{"formula": "HfZrCoCu", "sg": "F-43m", "xc": "r2SCAN+SOC", "magnetic polarization J (spin only) [T]": 0.07}